Simulation summary

1. NbMn2B4 (space group #71): r²SCAN electrons per atom (filled shells, Nb 4d) 4.1, band centre from the Fermi level (filled shells, Nb 4d) -4.51 eV, electrons per atom (filled shells, Mn 3d) 5.7, band centre from the Fermi level (filled shells, Mn 3d) -2.74 eV, electrons per atom (filled shells, B 2p) 2.6, band centre from the Fermi level (filled shells, B 2p) -5.42 eV
2. Ca4Pd2Pt (space group #166): r²SCAN electrons per atom (filled shells, Pd 4d) 9.7, band centre from the Fermi level (filled shells, Pd 4d) -2.88 eV, electrons per atom (filled shells, Pt 5d) 9.5, band centre from the Fermi level (filled shells, Pt 5d) -2.93 eV
3. U3O8 (space group Cmcm): r2SCAN+U electrons per atom (filled shells, U 6d) 1.5, band centre from the valence band top (filled shells, U 6d) -4.03 eV, electrons per atom (filled shells, U 5f) 2.5, band centre from the valence band top (filled shells, U 5f) -2.05 eV, electrons per atom (filled shells, O 2p) 4.5, band centre from the valence band top (filled shells, O 2p) -3.02 eV
4. C8H8S4 (space group #14): r2SCAN+rVV10 electrons per atom (filled shells, C 2p) 3.1, electrons per atom (filled shells, H 1s) 0.7, band centre from the valence band top (filled shells, H 1s) -5.26 eV, electrons per atom (filled shells, S 3p) 4.0, band centre from the valence band top (filled shells, S 3p) -3.79 eV